First-principles data

| formula | space group | system | method | remark | result |
|---|---|---|---|---|---|
| GeSi₂N₄ | Pm, No. 6 | neutral Ge vacancy defect (site 2 of 2), 28-atom cell | DFT (PBE) | - | net spin moment of the cell 4 μB |
| 3C-silicon carbide | - | (110) face, 15.4 Å film, hydrogen-capped | HSE06@PBE | - | electron affinity 3.1 eV |
| Ge3C | P-6m2 | (11-20) surface, 3.6 Å film | DFT (PBE) | - | work function 4.6 eV |
| HfMoN₂O₂ | C2/m, No. 12 | - | DFT (PBEsol) | without LO-TO splitting | highest zone-center phonon frequency 939 cm-1 |
| orthorhombic silver sulphate | - | (010) face, 11.3 Å film | r2SCAN meta-GGA | - | ionization energy 6.4 eV |
| K2BiNbO6 | Fm-3m | - | r2SCAN meta-GGA | - | lattice constant a 8.159 Å; density 5.822 g/cm³; mean distance to the nearest neighbour 2.174 Å; mean distance from K to its 12 nearest neighbours 2.885 Å |
| SnGe5Si2 | R3m | - | DFT-LDA | - | density of states within about 0.4 eV of the Fermi level 0.076 states/eV per atom |
| NiPdSi2 | P21 | (100) surface, 4.5 Å film | r2SCAN meta-GGA | - | mean distance to the nearest neighbour 2.380 Å; distance between the film's outermost nuclei 2.588 Å; shortest distance between two atoms 2.327 Å |